{"formula": "copper molybdenum oxide (Cu3Mo2O10)", "sg": "No. 14", "xc": "r2SCAN", "shear modulus of elasticity [GPa]": 26.1, "elastic modulus [GPa]": 63.0, "Poisson's ratio": 0.21, "calculated density [g/cm3]": 4.36, "bulk modulus −V(∂P/∂V) [GPa]": 31.9, "AU": 1.6}
{"formula": "Sr3CaPd8", "sg": "R3m", "xc": "r2SCAN", "shear modulus of elasticity [GPa]": 35.5, "elastic modulus [GPa]": 94.6, "Poisson's ratio": 0.33, "calculated density [g/cm3]": 8.04, "bulk modulus −V(∂P/∂V) [GPa]": 93.9, "AU": 0.33}
{"formula": "calcium bismuth phosphide (Ca3BiP)", "sg": "No. 62", "xc": "r2SCAN+rVV10", "shear modulus of elasticity [GPa]": 22.4, "elastic modulus [GPa]": 56.9, "Poisson's ratio": 0.27, "calculated density [g/cm3]": 3.86, "bulk modulus −V(∂P/∂V) [GPa]": 41.3, "AU": 0.19}
{"formula": "BeCaNaSi2O6F", "sg": "No. 19", "observed": "density 2.948 g/cm³ (leucophanite)", "xc": "r2SCAN", "shear modulus of elasticity [GPa]": 57.2, "elastic modulus [GPa]": 145, "Poisson's ratio": 0.26, "calculated density [g/cm3]": 2.98, "bulk modulus −V(∂P/∂V) [GPa]": 97.4, "AU": 0.66}
{"formula": "strontiofluorite (SrF2)", "observed": "shear modulus 34.6 GPa (300 K, Hill average of single-crystal elastic constants), Young's modulus 89.1 GPa (300 K, Hill average of single-crystal elastic constants), Poisson's ratio 0.289 (fluorite, 300 K, Hill average of single-crystal constants, ultrasonic pulse), density 4.277 g/cm³ (cubic, single crystal, 300 K), bulk modulus 74 GPa", "xc": "r2SCAN", "shear modulus of elasticity [GPa]": 35.6, "elastic modulus [GPa]": 92.0, "Poisson's ratio": 0.29, "calculated density [g/cm3]": 4.30, "bulk modulus −V(∂P/∂V) [GPa]": 74.4, "AU": 0.04}
{"formula": "intermetallic Cu6InAl6", "sg": "No. 71", "xc": "r2SCAN", "shear modulus of elasticity [GPa]": 37.4, "elastic modulus [GPa]": 101, "Poisson's ratio": 0.35, "calculated density [g/cm3]": 5.90, "bulk modulus −V(∂P/∂V) [GPa]": 114, "AU": 0.26}
{"formula": "iron cobalt palladium phosphide (FeCoPd2P2)", "sg": "No. 115", "xc": "r2SCAN", "shear modulus of elasticity [GPa]": 64.8, "elastic modulus [GPa]": 175, "Poisson's ratio": 0.35, "calculated density [g/cm3]": 8.61, "bulk modulus −V(∂P/∂V) [GPa]": 191, "AU": 1.2}
{"formula": "intermetallic Y3ScAl8", "sg": "No. 156", "xc": "r2SCAN", "shear modulus of elasticity [GPa]": 67.5, "elastic modulus [GPa]": 161, "Poisson's ratio": 0.19, "calculated density [g/cm3]": 3.71, "bulk modulus −V(∂P/∂V) [GPa]": 86.4, "AU": 0.07}
{"formula": "palladium titanium selenide (PdTi4Se8)", "sg": "No. 166", "xc": "r2SCAN", "shear modulus of elasticity [GPa]": 11.9, "elastic modulus [GPa]": 32.9, "Poisson's ratio": 0.39, "calculated density [g/cm3]": 5.35, "bulk modulus −V(∂P/∂V) [GPa]": 46.0, "AU": 76}
{"formula": "CaRhTeO6", "sg": "P312", "xc": "r2SCAN", "shear modulus of elasticity [GPa]": 55.3, "elastic modulus [GPa]": 142, "Poisson's ratio": 0.29, "calculated density [g/cm3]": 5.22, "bulk modulus −V(∂P/∂V) [GPa]": 100, "AU": 0.74}
{"formula": "Bi3Te2Se", "sg": "No. 164", "xc": "r2SCAN+rVV10", "shear modulus of elasticity [GPa]": 18.8, "elastic modulus [GPa]": 47.3, "Poisson's ratio": 0.26, "calculated density [g/cm3]": 7.98, "bulk modulus −V(∂P/∂V) [GPa]": 30.0, "AU": 2.0}
{"formula": "Bi2GeO5", "sg": "No. 15", "xc": "r2SCAN", "shear modulus of elasticity [GPa]": 25.3, "elastic modulus [GPa]": 65.0, "Poisson's ratio": 0.29, "calculated density [g/cm3]": 7.52, "bulk modulus −V(∂P/∂V) [GPa]": 49.2, "AU": 3.5}
{"formula": "TiMo2Al", "sg": "F-43m", "xc": "r2SCAN", "shear modulus of elasticity [GPa]": 45.5, "elastic modulus [GPa]": 126, "Poisson's ratio": 0.39, "calculated density [g/cm3]": 7.14, "bulk modulus −V(∂P/∂V) [GPa]": 193, "AU": 6.7}
{"formula": "SnIr2RhMg2Y3", "sg": "No. 38", "xc": "r2SCAN", "shear modulus of elasticity [GPa]": 35.8, "elastic modulus [GPa]": 96.1, "Poisson's ratio": 0.34, "calculated density [g/cm3]": 8.19, "bulk modulus −V(∂P/∂V) [GPa]": 102, "AU": 0.43}
{"formula": "Zr3Pt3ZnAl2", "sg": "Amm2", "xc": "r2SCAN", "shear modulus of elasticity [GPa]": 54.3, "elastic modulus [GPa]": 147, "Poisson's ratio": 0.35, "calculated density [g/cm3]": 10.2, "bulk modulus −V(∂P/∂V) [GPa]": 164, "AU": 2.8}
{"formula": "NiHfTeO6", "sg": "P-31c", "xc": "r2SCAN+U", "shear modulus of elasticity [GPa]": 64.1, "elastic modulus [GPa]": 167, "Poisson's ratio": 0.30, "calculated density [g/cm3]": 7.30, "bulk modulus −V(∂P/∂V) [GPa]": 133, "AU": 0.63}
{"formula": "intermetallic Pd2In3", "sg": "No. 164", "xc": "r2SCAN", "shear modulus of elasticity [GPa]": 43.8, "elastic modulus [GPa]": 115, "Poisson's ratio": 0.32, "calculated density [g/cm3]": 9.27, "bulk modulus −V(∂P/∂V) [GPa]": 106, "AU": 0.17}
{"formula": "BaTh(PO4)2", "sg": "C2/c", "xc": "r2SCAN", "shear modulus of elasticity [GPa]": 25.8, "elastic modulus [GPa]": 69.5, "Poisson's ratio": 0.35, "calculated density [g/cm3]": 5.71, "bulk modulus −V(∂P/∂V) [GPa]": 73.9, "AU": 2.1}
{"formula": "TiPdCuAu", "sg": "I-4m2", "xc": "r2SCAN", "shear modulus of elasticity [GPa]": 48.3, "elastic modulus [GPa]": 132, "Poisson's ratio": 0.37, "calculated density [g/cm3]": 11.6, "bulk modulus −V(∂P/∂V) [GPa]": 171, "AU": 1.4}
{"formula": "CdCu2SiTe2S2", "sg": "No. 42", "xc": "r2SCAN", "shear modulus of elasticity [GPa]": 25.1, "elastic modulus [GPa]": 66.3, "Poisson's ratio": 0.32, "calculated density [g/cm3]": 5.23, "bulk modulus −V(∂P/∂V) [GPa]": 62.5, "AU": 0.83}
{"formula": "YPd4Ga6", "sg": "P-6m2", "xc": "r2SCAN", "shear modulus of elasticity [GPa]": 26.0, "elastic modulus [GPa]": 72.8, "Poisson's ratio": 0.40, "calculated density [g/cm3]": 8.40, "bulk modulus −V(∂P/∂V) [GPa]": 124, "AU": 0.50}
{"formula": "yttrium aluminum silicide (Y3AlSi3)", "sg": "No. 63", "xc": "r2SCAN", "shear modulus of elasticity [GPa]": 66.4, "elastic modulus [GPa]": 161, "Poisson's ratio": 0.21, "calculated density [g/cm3]": 4.32, "bulk modulus −V(∂P/∂V) [GPa]": 92.6, "AU": 0.11}
{"formula": "intermetallic TaRh2", "sg": "No. 62", "xc": "r2SCAN", "shear modulus of elasticity [GPa]": 69.4, "elastic modulus [GPa]": 191, "Poisson's ratio": 0.38, "calculated density [g/cm3]": 14.2, "bulk modulus −V(∂P/∂V) [GPa]": 253, "AU": 0.89}
{"formula": "red HgI2", "observed": "shear modulus 5.85 GPa (tetragonal, 293 K, Hill average of single-crystal elastic constants, ultrasonic pulse), Poisson's ratio 0.328 (tetragonal, 293 K, Hill average from single-crystal constants, ultrasonic pulse), density 6.4 g/cm³ (α, tetragonal), bulk modulus 14.83 GPa (tetragonal, 293 K, isothermal, Hill average of single-crystal elastic constants, ultrasonic pulse)", "xc": "r2SCAN+rVV10", "shear modulus of elasticity [GPa]": 5.4, "elastic modulus [GPa]": 14.5, "Poisson's ratio": 0.34, "calculated density [g/cm3]": 6.25, "bulk modulus −V(∂P/∂V) [GPa]": 14.7, "AU": 1.9}
{"formula": "C12H8MnN8", "sg": "No. 4", "xc": "r2SCAN+rVV10", "shear modulus of elasticity [GPa]": 5.1, "elastic modulus [GPa]": 13.9, "Poisson's ratio": 0.36, "calculated density [g/cm3]": 1.75, "bulk modulus −V(∂P/∂V) [GPa]": 16.2, "AU": 4.9}
{"formula": "double perovskite MnNiLa2O6", "sg": "No. 14", "xc": "r2SCAN+U", "shear modulus of elasticity [GPa]": 81.7, "elastic modulus [GPa]": 211, "Poisson's ratio": 0.29, "calculated density [g/cm3]": 6.93, "bulk modulus −V(∂P/∂V) [GPa]": 166, "AU": 0.12}
{"formula": "strontium gold scandium sulfide (SrAuScS3)", "sg": "No. 11", "xc": "r2SCAN", "shear modulus of elasticity [GPa]": 26.6, "elastic modulus [GPa]": 68.7, "Poisson's ratio": 0.29, "calculated density [g/cm3]": 5.37, "bulk modulus −V(∂P/∂V) [GPa]": 52.3, "AU": 1.8}
{"formula": "lithium cobalt oxide (LiCo2O4)", "sg": "No. 10", "xc": "r2SCAN+U", "shear modulus of elasticity [GPa]": 62.8, "elastic modulus [GPa]": 157, "Poisson's ratio": 0.25, "calculated density [g/cm3]": 4.83, "bulk modulus −V(∂P/∂V) [GPa]": 85.7, "AU": 3.9}
{"formula": "intermetallic Ca5Zn3", "sg": "No. 123", "xc": "r2SCAN", "shear modulus of elasticity [GPa]": 19.2, "elastic modulus [GPa]": 46.9, "Poisson's ratio": 0.22, "calculated density [g/cm3]": 2.86, "bulk modulus −V(∂P/∂V) [GPa]": 28.0, "AU": 0.16}
{"formula": "lanthanum magnesium gold germanide (LaMgAuGe2)", "sg": "No. 119", "xc": "r2SCAN", "shear modulus of elasticity [GPa]": 31.2, "elastic modulus [GPa]": 83.0, "Poisson's ratio": 0.33, "calculated density [g/cm3]": 7.93, "bulk modulus −V(∂P/∂V) [GPa]": 81.3, "AU": 0.49}
{"formula": "Mg2PSe", "sg": "Cmmm", "xc": "r2SCAN", "shear modulus of elasticity [GPa]": 31.9, "elastic modulus [GPa]": 81.1, "Poisson's ratio": 0.27, "calculated density [g/cm3]": 3.10, "bulk modulus −V(∂P/∂V) [GPa]": 58.9, "AU": 0.47}
{"formula": "barium nickel boride (BaNi12B6)", "sg": "No. 166", "xc": "r2SCAN", "shear modulus of elasticity [GPa]": 98.2, "elastic modulus [GPa]": 248, "Poisson's ratio": 0.26, "calculated density [g/cm3]": 7.62, "bulk modulus −V(∂P/∂V) [GPa]": 173, "AU": 0.01}